Calculated properties

We ran DFT (r2SCAN) on monoclinic Li2MnN4Sr2 (C2/c) and found that its total magnetic moment per atom is 0.11 Bohr magnetons per atom.
When tetragonal BF5V (I-4) is calculated with r2SCAN+U, the total magnetic moment per atom is 0.00 Bohr magnetons per atom.
When LiYTe2 (C2/m) is calculated with hybrid DFT (HSE06), the total magnetic moment per atom is 0.00 Bohr magnetons per atom.
We ran DFT-PBE on cubic perovskite lead hafnate and found that its total magnetic moment per atom is 0.00 Bohr magnetons per atom.
We ran DFT (r2SCAN) on cubic Rb4Sn (Im-3m) and found that its total magnetic moment per atom is 0.00 Bohr magnetons per atom.
When orthorhombic B2FeMnW (Imm2) is calculated with DFT (r2SCAN), the total magnetic moment per atom is 0.00 Bohr magnetons per atom.
When RbBiHf2O6 (Cm) is calculated with HSEsol, the total magnetic moment per atom is 0.00 Bohr magnetons per atom.
When monoclinic BiCsF6Rb2 (P21) is calculated with DFT (r2SCAN), the total magnetic moment per atom is 0.00 Bohr magnetons per atom.
We ran DFT (r2SCAN) on rhombohedral Au2Pt3Rb2 (R-3m) and found that its total magnetic moment per atom is 0.00 Bohr magnetons per atom.
When K4BaO3 (Cm) is calculated with DFT (r2SCAN), the total magnetic moment per atom is 0.00 Bohr magnetons per atom.
We ran DFT (r2SCAN) on tetragonal GeSeTh (I4/mmm) and found that its total magnetic moment per atom is 0.00 Bohr magnetons per atom.
When MoRhGeAs (Pmn21) is calculated with DFT (r2SCAN), the total magnetic moment per atom is 0.40 Bohr magnetons per atom.